{"compound": "In4As3N", "space_group": "Pm-3m", "method": "DFT-PBEsol", "remark": "doubtful: the cell and its end members may not have kept one structure", "formation energy referenced to the Fm-3m phases of InN and InAs [meV atom⁻¹]": 273.3}